Calculated properties

| formula | space group | case | theory | remark | result |
|---|---|---|---|---|---|
| freestanding HfO2 membrane with (001) faces and 8 cation layers, derived from the polar oIII polymorph (Pca2_1) | - | polar c axis, 2 O replaced by 2 F apiece on each surface per 26 Å² cell, faces labeled by the as-cut polarization | r2SCAN+rVV10 | not checked against measurements; the film left that phase as it relaxed, and what it became depends on the search; the k-mesh can miss a band edge | ionisation energy (polarization's positive face) 7.76 eV; ionisation energy (polarization's negative face) 7.76 eV; electron affinity (polarization's positive face) 3.15 eV; electron affinity (polarization's negative face) 3.15 eV; calculated band gap (counting any surface states) 4.61 eV |
| bare Ru(0001) surface | - | reaction AlMe2(OiPr) → AlMe(OiPr)* + Me* (AlMe2(OiPr) = isopropoxodimethylaluminium) at a full inhibitor layer of acetylacetone (enol) (bound by Hacac → C5H7O2* + ½ H2; 2.5 per nm²), less one molecule per cell,, 1.57 nm² periodic slab model | rev-vdW-DF2//r2SCAN+rVV10 | not checked against measurements | transition-state energy (relative to the separated reactants) -1.22 eV; activation barrier (from the adsorbed state) 0.17 eV |
| clean Si(100)-p(2×2) with buckled dimers | - | one impact of a neutral 5 eV H atom, at normal incidence, aiming point 0.1 Å from the highest Si atom, line of incidence 0.10 Å from surface Si and 1.82 Å from Si at a depth of 1.4 Å, substrate at 0 K, depths relative to the highest substrate atom, positive into the substrate | r2SCAN molecular dynamics | one trajectory, not a mean | depth of the projectile (at 0.3 fs) -3.06 Å; depth of the projectile (at 2.3 fs) -2.43 Å; depth of the projectile (at 4.1 fs) -1.79 Å; depth of the projectile (at 5.8 fs) -1.16 Å; depth of the projectile (at 6.9 fs) -0.90 Å; depth of the projectile (at 8.7 fs) -1.29 Å |
| zincblende Ge0.5Si0.5 | F-43m, No. 216 | Zr replacing Si, ordered cell, q = 0, Zr relaxed off-site | PBEsol | from a small supercell, whose images affect the defect strongly | on-site force constant of Zr (softest direction) 4.8 eV/Å²; on-site force constant of Zr (intermediate direction) 14.7 eV/Å²; on-site force constant of Zr (stiffest direction) 14.7 eV/Å² |
| orthorhombic antipolar ZrO2 (space group No. 61, Pbca) containing yttrium on 6.25% and niobium on 6.25% of its cation sites | - | no applied stress, one SQS realization with cell contents Zr28Y2Nb2O64 | r2SCAN+rVV10 | not checked against measurements | shortest edge of the pseudocubic cell 5.040 Å; middle edge of the pseudocubic cell 5.092 Å; longest edge of the pseudocubic cell 5.262 Å |
| 4-atom Ru cluster on TiN(111), with a full layer of O in the places of the next N, and H on one O in three | - | most stable configuration found, no reaction with the surface | RPBE | the same calculation in r2SCAN+rVV10 missed its lab check; rests on an intact structure that is metastable against reacting with the surface; its magnetic state differs between methods; an idealized termination | binding energy per atom against isolated adatoms (positive if bound) 2.01 eV; energy to detach one atom as an isolated adatom 3.04 eV; energy per atom relative to the bulk metal 2.93 eV; binding energy per atom against free atoms (positive if bound) 3.04 eV; energy to split into adsorbed clusters of 2 and 2 atoms 3.96 eV |
| amorphous InGaZnO4 of low density (5.53 g/cm³) | - | O atom (bonded to 2 In and 1 Ga; to 2 In, 1 Ga and 1 Zn without the defect; 2.91 Å from the defect) at an O vacancy holding one H (charge -1; as H on metal; the missing O was bonded to 1 Ga and 2 Zn; nearest metals Ga at 1.8 Å, Zn at 2.1 Å, Zn at 2.6 Å, In at 2.9 Å and Ga at 3.1 Å) | r²SCAN | not checked against measurements; a learned potential made the glass; the structure isn't a minimum in HSE06; it may ionize in a larger cell; metals trap two of the electrons, and in HSE06 such forms are almost never as stable as charge +1; includes a lasting rearrangement of the glass; without the cell's charged background, about 0.2 eV higher per unit of positive charge; with the core hole its sign may differ | initial-state O 1s binding-energy shift (relative to its element's mean in the defect-free film) -0.10 eV; initial-state O 1s binding-energy shift (relative to the same atom without the defect) -0.33 eV |
| an isolated pair of neutral P and Ga atoms | - | lowest electronic state found, relative to the separate atoms | scalar-relativistic LDA | not checked against measurements | interaction energy (0.5 Å apart) 906.1 eV; interaction energy (0.6 Å apart) 512.1 eV; interaction energy (0.7 Å apart) 286.5 eV; interaction energy (0.8 Å apart) 166.4 eV; interaction energy (0.9 Å apart) 101.2 eV; interaction energy (1 Å apart) 63.81 eV |